Computed values

Calculations on the (11-20) surface of K3LaBr6 (R-3) (8.2 Å film) with r²SCAN yield a calculated band-gap energy of 4.16 eV.

Calculations on a (11-20) slab of beta-tantalum heminitride (5.3 Å thick) with N12 yield a calculated band-gap energy of 0.00 eV. Experiment gives bulk Ta2N (phase not stated) a band gap of 0 eV (metallic, no gap).

With HSE06, we obtain for a (001) film of Ti5WRu6 (about 13 Å thick ({110} on the underlying cubic axes), with Ir for the outermost Ru) a calculated band-gap energy of 0.00 eV.

Calculations on a (001) slab of BaIr4Si4 (I4/m) (4.1 Å thick) with HSE06 yield a calculated band-gap energy of 0.00 eV.

Calculations on CaO4 (P2/m) with r²SCAN yield a calculated band-gap energy of 0.00 eV.

Calculations on Ag2CdGeSeTe3 (Cm) with PBEsol+D3 yield a calculated band-gap energy of 0.00 eV.

Calculations on La2CdZnP2O2 (P-4m2) with HSE06 yield a calculated band-gap energy of 1.76 eV.

With PBEsol, we obtain for Mg6Cd2Zn4Te3S9 (Pm) a calculated band-gap energy of 0.40 eV.

With HSE12s, we obtain for a (11-20) slab of Cr3N (P6322) (4.6 Å thick) a calculated band-gap energy of 0.00 eV.

Calculations on a (100) slab of ordered Ta0.75Nb0.25P (Imm2) (4.9 Å thick) with HSE06 yield a calculated band-gap energy of 0.00 eV.

With BEEF-vdW, we obtain for a (100) slab of Pt5Cu2Ga (Pbam) (13.4 Å thick) a calculated band-gap energy of 0.00 eV.

Calculations on NaHgF3 (R3c) with HSE06 (remark: doubtful: two programs disagree under PBEsol) yield a calculated band-gap energy of 3.32 eV.

Calculations on Cs4Li3AgTi2Te8 (C2) with HSE06 yield a calculated band-gap energy of 1.97 eV.

Calculations on a film with its surfaces parallel to the (110) planes of thorium monoselenide (thickness: approx. 10 Å) with r²SCAN yield a calculated band-gap energy of 0.00 eV.

Calculations on the (100) surface of MgTl2SiTe4 (I-42m) (16.7 Å film) with HSE06 yield a calculated band-gap energy of 1.32 eV.

With vdW-DF-cx, we obtain for Sr2OTe (Cmcm) a calculated band-gap energy of 1.45 eV.